Task: estimate the rev-vdW-DF2//r2SCAN+rVV10 result for the reaction Hf* + 4 Htfac(g) → Hf vacancy holding 4 H + Hf(tfac)4(g) (tfac = trifluoroacetylacetonate) at a top Hf atom (originally bonded to 5 O) on clean amorphous HfO<sub>2</sub> surface (1.19 nm² cell) (remark: r2SCAN+rVV10 missed its lab check on which materials etch; one patch of a glass that a learned potential made).
Answer: overall energy of reaction per atom etched -3.66 eV